* HfTi2VSi4 (space group Pmm2): GGA-PBE cell volume per atom 15.3 Å³/atom
* NbScSr$_2$O$_6$ (space group I4/mmm): WC effective mass of electrons 0.57 m₀
* Ga$_2$SeTe$_2$, 2D sheet: revPBE D(E) averaged from about 0.2 eV below to about 0.2 eV above E$_F$ 0.421 states/eV per atom
* ZrVSe4 (space group Pc), -2.4% biaxial strain in the (001) plane: LDA magnetization M 0.18 Bohr magnetons per atom
* Rb3KCr2F12 (space group P-4m2): r²SCAN magnetization M 0.22 Bohr magnetons per atom
* NbTe$_4$W, 2D form, biaxially strained in plane by +1%: r²SCAN vacuum work function 5.06 eV
* MgCd$_5$S$_6$ (space group Cm): r²SCAN cell volume per atom 24.9 Å³/atom
* ScTaB4 (space group Pmmm): r²SCAN (remark: doubtful: it includes the strain energy of another functional's geometry) E$_{form}$ -0.93 eV atom⁻¹
* AuLiO (space group Fddd), -2.25% uniaxial deformation along [100]: r²SCAN calculated bandgap 0.97 eV
* Y$_4$P$_3$F$_3$ (space group P2/m): PBE0@PBE calculated bandgap 1.44 eV
* AlInRb$_2$Se$_4$ (space group I$\bar{4}$2m): GGA-PBEsol static k value 8.6
* AgNb (space group P4/nmm): r²SCAN cell volume per atom 17.9 Å³/atom